Computed values

crystal & space group & case & method & remark & r2SCAN final-state (FS) energy of CH4 split into neighbouring adsorbates [eV] \\
\hline
Zr2Zn3Al (0001) & R-3m & - & DFT (r2SCAN) & on the Zr side of (0001), C next to Zr, H to Al and Zr & -0.05 \\
Zr2CoCuSn2 (110) & I-42d & - & DFT (r2SCAN) & on (110), next to Co and Zr & -0.49 \\
Dy2Pt3Si5 (101) & Ibam & - & DFT (r2SCAN) & on (101), next to Dy and Pt & 0.44 \\
D022-TiGa3 & I4/mmm & (112) surface & DFT (r2SCAN) & on (112), C next to Ga and Ti, H to Ti & 0.51 \\
CaTi2N3 (010) & Immm & - & DFT (r2SCAN) & on (010), C next to Ca, H to N & 0.88 \\
Cu2Sb-type MnAlGe & P4/nmm & (001) surface & DFT (r2SCAN) & on (001), C next to Al, H to Ge & 0.21 \\
C54 TiSi2 (001) & Fddd & - & DFT (r2SCAN) & on (001), C next to Ti, H to Si and Ti & 0.40 \\
Cu2MnSnTe4 & I-42m & (001) surface & DFT (r2SCAN) & on (001), C next to Cu, H to Cu and Mn & 2.16 \\
ZrMnAl (100) & Amm2 & - & DFT (r2SCAN) & on the MnAl2 side of (100), C next to Al and Mn, H to Mn and Zr & 0.17 \\
CsGaTe2 (010) & C2/c & - & DFT (r2SCAN) & on (010), C next to Ga, H to Cs and Te & 2.38 \\
CaMo6S8 (11-20) & R-3 & - & DFT (r2SCAN) & on (11−20), C next to Mo, H to S & 1.15 \\
Hf3TiC4 (100) & Pm-3m & - & DFT (r2SCAN) & on the HfTiC2 side of (100), C next to Hf, H to C & 0.63 \\
Ca2Zn17 (0001) & R-3m & - & DFT (r2SCAN) & on the CaZn3 side of (0001), next to Ca and Zn & 0.24 \\
LaMg4Sn2 (221) & P42/mnm & - & DFT (r2SCAN) & on (221), C next to La, H to La and Mg & -0.02 \\
Zr3Ni3Sb4 (110) & I-43d & - & DFT (r2SCAN) & on (110), nearest to Ni and Zr & -0.15 \\
Dy5Si2B8 (001) & P4/mbm & - & DFT (r2SCAN) & on the Dy side of (001), nearest to Dy & -1.54 \\
Mn5PdS8 (100) & F-43m & - & DFT (r2SCAN) & on the MnS2 side of (100), C next to Mn, H to S & 1.60 \\
Ba2MoN3 (010) & Cmce & - & DFT (r2SCAN) & on (010), C next to Ba, H to N & 0.47 \\
CsGaS2-mC16 (010) & C2/c & - & DFT (r2SCAN) & on (010), C next to Cs and Ga, H to S & 2.51 \\
TmYPd & Pnma & (001) surface & DFT (r2SCAN) & on (001), C next to Tm and Y, H to Pd, Tm and Y & -0.80 \\
NbCoB3 (131) & Cmcm & - & DFT (r2SCAN) & on (131), C next to Nb, H to B, Co and Nb & 0.41 \\
DyNi2As2 & I4/mmm & (103) surface & DFT (r2SCAN) & on (103), nearest to Ni & 1.47 \\
NiMn2S4 & Imma & (110) surface & DFT (r2SCAN) & on the NiMnS4 side of (110), C next to Mn, H to S & 1.24 \\
SrCu4In2 (310) & I4/mcm & - & DFT (r2SCAN) & on (310), C next to Sr, H to Cu & -0.06 \\
PrAuAl2 & R-3m & (0001) surface & DFT (r2SCAN) & on (0001), C next to Pr, H to Au and Pr & 0.40 \\
PrAgAl2 (0001) & R-3m & - & DFT (r2SCAN) & on (0001), nearest to Ag and Pr & 0.44 \\
hexagonal ReB2 (0001) & - & - & DFT (r2SCAN) & on the Re side of (0001), nearest to Re & -0.51 \\
Hg4Te3Se (001) & I-42m & - & DFT (r2SCAN) & on the second side of (001), C next to Hg, H to Se & 1.28 \\
SrO2 (100) & I4/mmm & - & DFT (r2SCAN) & on (100), next to O & -2.53 \\
Sc4Ni3Ir & Pmmm & (001) surface & DFT (r2SCAN) & on the second side of (001), next to Ni and Sc & -0.71 \\
Cu2MgGeTe4 (102) & I-42m & - & DFT (r2SCAN) & on (102), C next to Ge, H to Te & 0.29 \\
YCuAl2 (0001) & R-3m & - & DFT (r2SCAN) & on (0001), nearest to Cu and Y & -0.28 \\